Simulation summary

When YSc₂InN₄ (I4/mmm) (+2% [110] uniaxial strain) is calculated with DFT (LDA), the computed min. direct gap is 0.547 eV.
We ran r2SCAN+D3(BJ)-ATM on MgZn₃STe₃ (R3m) (remark: without LO-TO splitting) and found that its ω_max(Γ) is 336 cm⁻¹.
We ran DFT-r2SCAN on K4Na2AsP (P-6m2) and found that its lowest zone-centre optic mode frequency (negative when imaginary) is 60.54 cm⁻¹.
When ordered Ti₀.₅Hf₀.₅S₂ (P6̄m2) is calculated with DFT (LDA) (remark: doubtful: it includes the strain energy of another functional's geometry), the enthalpy of formation is -1.37 eV atom⁻¹.
When Mg₃O₂Se (Cc) is calculated with SevenNet-l3i5 (machine-learned potential), the Voigt–Reuss–Hill shear modulus is 24.86 GPa, the Young's modulus (Voigt–Reuss–Hill average) is 66.52 GPa, the highest Γ-point phonon frequency of the simulation cell is 477.1 cm⁻¹, the Poisson's ratio (Hill) is 0.338, the speed of sound (longitudinal, polycrystalline) is 5.641 km s⁻¹ and the aggregate shear-wave velocity V_S is 2.791 km s⁻¹.
When ZnTa₂N₄ (Fd3̄m) is calculated with r2SCAN+D3(BJ)-ATM (remark: doubtful), the relative permittivity ε_r (electronic contribution, averaged over directions) is 11.07 and the directionally averaged long-wavelength refractive index is 3.328.
We ran DFT-r2SCAN on MgTaPt₆ (Cmmm) and found that its mean density of states in a window of roughly ±0.4 eV centred on E_F is 0.793 states/eV per atom, its highest Γ-point phonon frequency of the simulation cell is 271.4 cm⁻¹ and its E_mix (ref. TaPt₃ and MgPt₃, both I4/mmm) is -2.268 meV atom⁻¹.
When W₂RuAg (Cmmm) is calculated with DFT-PBEsol (remark: doubtful), the average Fermi velocity is 4.628 10⁵ m/s.
We ran DFT (LDA) on wurtzite-derived Zn₂PN₃ (-2% [100] uniaxial strain) and found that its E_strained − E_unstrained is 3.684 meV atom⁻¹ and its uniaxial normal stress (compression negative) is -5.858 GPa.
When SrMgCu₂Zn₂ (P3̄m1) is calculated with OFR2, the enthalpy of formation is -0.16 eV atom⁻¹.
We ran DFT (LDA) on Cd₅BeS₄Se₂ (Pmm2) and found that its harmonic average of the effective mass of holes over crystal directions is 0.274 m_e.
We ran DFT-PBEsol on half-Heusler TaCoSn and found that its average electron effective mass is 1.20 m_e.
When Cs₂VF₄ (I4/mmm) is calculated with DFT-r2SCAN, the maximum atom-resolved spin moment is 2.413 Bohr magnetons.
When BaAg₂P₂ (I4/mmm) is calculated with DFT-r2SCAN, the mean density of states in a window of roughly ±0.2 eV centred on E_F is 0.204 states/eV per atom, the polarization-averaged intraband plasma energy is 2.044 eV, the ab-plane unscreened plasma frequency is 2.131 eV, the ħω_p,c is 1.858 eV, the ⟨ρλ⟩ (orientational average) is 62.32 10⁻¹⁶ Ω m² and the bulk resistivity × MFP, basal plane is 56.64 10⁻¹⁶ Ω m².
When PtPd₂Si₂ (P4/mbm) is calculated with MACE-MPA-0 (machine-learned potential), the Voigt–Reuss–Hill shear modulus is 16.35 GPa, the Young's modulus (Voigt–Reuss–Hill average) is 47.51 GPa, the c11 is 220.6 GPa, the c12 is 186.9 GPa, the c13 is 146.1 GPa and the c33 is 171.3 GPa.
When V₂Pt (Fmmm) is calculated with MS1, the mean density of states in a window of roughly ±0.2 eV centred on E_F is 1.110 states/eV per atom and the average Fermi velocity is 3.049 10⁵ m/s.